formula, symmetry, system, theory, remark, result
one Zr atom on free-standing pristine monolayer 1H-MoTe2, -, -, HSE06+rVV10 on r2SCAN+rVV10 geometries, not checked against measurements; the top is a crossing of two electronic states; a trap on the path costs more to leave; assumes that the spin changes freely, trans-sheet penetration energy barrier measured from the as-landed position 0.39 eV
Bi_4/ML-MoS2 (ML = monolayer), -, no chemical reaction with the support, HSE06+D3(BJ)//r2SCAN+rVV10, the same calculation in r2SCAN+rVV10 missed its lab check; the flat form isn't level, energy of the heaped or upright form less the flat-lying form -1.45 eV
low-density amorphous InGaZnO4 (5.53 g/cm³), -, "Ga atom (bonded to 4 O; 3.50 Å from the defect) at an O vacancy holding one H (charge +1; as H on metal; the missing O was bonded to 1 In, 1 Ga and 2 Zn; nearest metals Ga at 1.9 Å, Zn at 2.0 Å, In at 2.3 Å, Zn at 2.6 Å and Ga at 3.5 Å)", HSE06 on r2SCAN geometries, such values missed their lab check; a learned potential made the glass, NQCC C_Q for Ga-71 13.0 MHz
pair of neutral K and Au atoms in vacuum, -, "ΔE = E_pair − ΣE_atom, lowest electronic state identified", scalar-relativistic ωB97M-V, not checked against measurements, interatomic potential at 2.2 Å -0.810 eV; interatomic potential at 2.4 Å -1.761 eV
[Ga(H2O)6]³⁺(aq) + HPO4²⁻(aq) ⇌ [Ga(H2PO4)(OH)(H2O)4]⁺(aq) + H2O, -, "ligand, in any protonation state: phosphate", ωB97M-V/C-PCM//B3LYP-D4 with no outer waters, the same calculation in ωB97M-V/SMD missed its lab check, log₁₀ K_bind (25 °C) 43.3
C(CCO)CCHCHCH ring adsorbed on Rh(211), -, -, rev-vdW-DF2, this method missed its lab check, "formation energy E_f with respect to gaseous H2O, CH4 and H2 7.25 eV"
silicon (Si), -, "C-vacancy complex, charge -1, spin 1/2, about Cs symmetry, nucleus: Si with 3 Si at 2.33 to 2.34 Å, with the most spin", DD-PBE0 on HSE06 geometries, the isotropic part lacks core polarization, ²⁹Si Fermi contact term -263 MHz; anisotropic part b of the silicon-29 hyperfine interaction (where A∥ = a + 2b) -52.4 MHz
"amorphous Si2N2O with 1.7 NH2, 3.4 OH and 3.4 NH per nm²", -, "reaction N-H* + Si2H6 → N-SiH3* + SiH4, 1.18 nm² cell", rev-vdW-DF2//r2SCAN+rVV10, not checked against measurements; its edge-sharing tetrahedra may be unusually reactive; one patch of a glass that a learned potential made; the slab has a lower form, E(adsorbed products) − E(separated reactants) -0.67 eV; reaction energy from the separated reactants to the separated products -0.43 eV; desorption energy E_des of the gas-phase product 0.24 eV
interstitial molecular N2 in amorphous In2O3, -, "next to a void, where at charge 0 it settles as molecular N2, both N atoms lacking metal bonds, Fermi level at the bottom of the conduction band, N2 gas as the reference state", HISS, a learned potential made the glass; not checked against measurements; without dispersion; one site in one model, defect formation energy E^f[X^q] for q = 0 1.45 eV
ditungsten nitride (W2N), I4_1/amd, interstitial Ta atom, optB86b-vdW on r2SCAN geometries, not checked against measurements; the host's order may not be its lowest; it pushes an atom of W off its site, solution energy of Ta relative to bulk Ta 7.37 eV
interstitial hydrogen in amorphous gallium zinc oxide (Ga:Zn = 1:5), -, "model 1 (150 atoms/cell), Fermi level at E_C, reservoir ½H2", r²SCAN, a learned potential made the glass; not checked against measurements, "min. E_f over sites (charge state +1) -1.08 eV; minimum formation energy across sites in the -1 charge state, excluding non-hydride configurations at -1 0.30 eV"
isolated system of two neutral gallium atoms, -, "collision: head-on, energy: CM frame, electronic state: lowest found", scalar-relativistic r2SCAN, not checked against measurements, closest-approach distance at 1000 eV 0.568 angstrom; closest-approach distance at 3000 eV 0.3963 angstrom
"Si–C scission (cluster: Si(OSiH3)3-CH3, model for: low-k OSG, etchant: aq. OH⁻)", -, "microsolvated by 3 extra waters, 1 mol/L etchant, associative route", LC-ωPBE-D3(BJ)/SMD//B3LYP-D4, "this method missed its lab check; the change with temperature is unreliable; B3LYP-D4 and ωB97M-V disagree, so the saddle may be misplaced", common logarithm of the transition-state theory (TST) rate per bond per second in 1 molar etchant at 80 °C -10.9
wurtzite AlN with 8.33% Ga on the cation sublattice, -, "stress-free, one Al44Ga4N48 SQS, homogeneous ferroelectric reversal along the path through the layered-hexagonal nonpolar reference", r2SCAN+rVV10, -, spontaneous polarization P_s (half the switched charge along c) 135.3 μC cm⁻²; mean anion displacement relative to the cations 1.188 angstrom; effective charge per anion over the polarisation reversal path -2.97 e
"Pca2₁ HfO2 with Zr on 75% of cation sites, the dopants filling neighbouring cation planes one after another along b", -, "stress-free Zr24Hf8O64 cell, monodomain, 1 = long axis, 3 = polarization direction with fluorite as the nonpolar reference", HSE06, not checked against measurements, elastic stiffness coefficient c11 (Voigt notation) 363 GPa; elastic stiffness coefficient c22 (Voigt notation) 410 GPa; elastic stiffness coefficient c33 (Voigt notation) 402 GPa; elastic stiffness coefficient c23 (Voigt notation) 132 GPa; elastic stiffness coefficient c13 (Voigt notation) 103 GPa; elastic stiffness coefficient c12 (Voigt notation) 139 GPa
reaction CoCp(CO)2* + H* → Co(CO)2* + CpH* on Co/Si-terminated CoSi2(110), -, -, RPBE//rev-vdW-DF2, "the saddle is only one stage's, and another may be higher; DFT didn't follow the whole path", activation barrier from reactants adsorbed at infinite separation 0.64 eV